First-principles data

With PBEsol, we obtain for BiFe₂CaO₆ in No. 146 (without spin polarization) an electronic DOS in a window of about ±0.2 eV centered on the Fermi energy of 1.275 states/eV per atom and an energy relative to the ferromagnetically initialized state of 475.0 meV per Fe atom. With PBEsol, we obtain for PtCo₃Ge₄ in No. 12 an electronic DOS in a window of about ±0.2 eV centered on the Fermi energy of 0.500 states/eV per atom, a Hill-averaged shear modulus G_H of 75.29 GPa, an E_VRH of 196.2 GPa, a Poisson's ratio from the Hill-averaged bulk and shear moduli of 0.303, a longitudinal sound velocity v_l (polycrystalline) of 5.144 km/s and a S-wave velocity of the polycrystalline material of 2.737 km/s. Calculations on Al₇Ti₃ in No. 12 (biaxially strained by -3.6% in the (001) plane) with optB88-vdW yield an electronic DOS in a window of about ±0.2 eV centered on the Fermi energy of 0.467 states/eV per atom. With r2SCAN+D3(BJ)-ATM, we obtain for Cu₃Pd₅ in No. 107 (lattice parameters set to Ag₅Cu₃ values) an electronic DOS in a window of about ±0.2 eV centered on the Fermi energy of 0.980 states/eV per atom. Calculations on AlW₆Ta in No. 166 with HSE06 yield an electronic DOS in a window of about ±0.2 eV centered on the Fermi energy of 0.460 states/eV per atom, a Hill-averaged shear modulus G_H of 121.0 GPa, an E_VRH of 317.8 GPa, an elastic stiffness coefficient c11 of 473.9 GPa, an elastic stiffness coefficient c12 of 212.2 GPa and an elastic stiffness coefficient c13 of 171.5 GPa. With PBEsol, we obtain for Al₅NiRu₄ in No. 12 (lattice parameters set to Ru₄NiSi₅ values) an electronic DOS in a window of about ±0.2 eV centered on the Fermi energy of 0.479 states/eV per atom, a Hill-averaged shear modulus G_H of 138.5 GPa, an E_VRH of 354.9 GPa, a Poisson's ratio from the Hill-averaged bulk and shear moduli of 0.281, a longitudinal sound velocity v_l (polycrystalline) of 7.460 km/s and a S-wave velocity of the polycrystalline material of 4.116 km/s. With r2SCAN, we obtain for Pt₃Ru in No. 129 (pressure: 5 GPa) an electronic DOS in a window of about ±0.2 eV centered on the Fermi energy of 1.217 states/eV per atom. With SOGGA11, we obtain for Nb₅Te₄ in No. 87 (biaxially strained by -0.5% in the (001) plane) an electronic DOS in a window of about ±0.2 eV centered on the Fermi energy of 0.631 states/eV per atom.